DFT results

1. TiMnCo2Ir2In2 (space group P-4m2), 193Ir Mössbauer spectrum: r2SCAN meta-GGA quadrupole splitting (Ir) -0.94 mm/s, field gradient Vzz (Ir) -5.39 ×10²¹ V/m², field gradient's asymmetry (Ir) 0.89
2. Ga2ZnCuIr2Zr3 (space group Amm2), iridium-193 Mössbauer spectra: r2SCAN meta-GGA quadrupole splitting (Ir) 6.37 mm/s, field gradient Vzz (Ir) 41.2 ×10²¹ V/m², field gradient's asymmetry (Ir) 0.11
3. Au2RaF8 (space group I-4), gold-197 Mössbauer spectra: r2SCAN meta-GGA quadrupole splitting (Au) -1.71 mm/s, field gradient Vzz (Au) -16.1 ×10²¹ V/m², field gradient's asymmetry (Au) 0.16
4. In7Ir3 (space group Im-3m), iridium-193 Mössbauer spectra: r2SCAN meta-GGA quadrupole splitting (Ir) -2.13 mm/s, field gradient Vzz (Ir) -13.8 ×10²¹ V/m², field gradient's asymmetry (Ir) 0.00
5. Ir4YCaGe4 (space group P4/mmm), iridium-193 Mössbauer spectra: r2SCAN meta-GGA quadrupole splitting (Ir) 0.13 mm/s, field gradient Vzz (Ir) 0.84 ×10²¹ V/m², field gradient's asymmetry (Ir) 0.07
6. ZnAuBa2N (space group P21/m), gold-197 Mössbauer spectra: r2SCAN+rVV10 quadrupole splitting (Au) -4.14 mm/s, field gradient Vzz (Au) -36.0 ×10²¹ V/m², field gradient's asymmetry (Au) 0.72
7. Au2SiBi (space group R-3m), 197Au Mössbauer spectrum: r2SCAN meta-GGA quadrupole splitting (Au) 0.34 mm/s, field gradient Vzz (Au) 3.24 ×10²¹ V/m², field gradient's asymmetry (Au) 0.00
8. Ga2Zn2Au2Mg (space group C2/m), gold-197 Mössbauer spectra: r2SCAN meta-GGA quadrupole splitting (Au) 1.02 mm/s, field gradient Vzz (Au) 9.60 ×10²¹ V/m², field gradient's asymmetry (Au) 0.01